Computed values

HSE06-D3(BJ)//r²SCAN+rVV10 gives the etch step (*O)2SiF2 + ClF3(g) → (*O)SiF3 + *OClF2 (ClF3 breaking the Si-O back bond; once the site has reacted with 1 HF) on a-SiO2 with 4.1 F atoms/nm² (at the Si that starts bonded to F at 1.56, F at 1.57, O at 1.60 and O at 1.60 Å, whose 1.60 Å bond breaks, 1.45 nm² cell) (remark: one edge is a state of the slab's back; one patch of a glass that a learned potential made; one site of one small amorphous model; the surface is metastable, as it has a lower form) a theoretical band gap of the thin slab before the reaction step, including surface states of 7.67 eV, a vacuum-aligned HOMO level of the starting slab of -9.83 eV, a lowest unoccupied level of the slab relative to the vacuum level before reaction of -2.16 eV, a theoretical thin-slab band gap including surface states at the transition state of 4.15 eV and a theoretical thin-slab energy gap with the products still on the surface, taking surface states into account of 4.76 eV.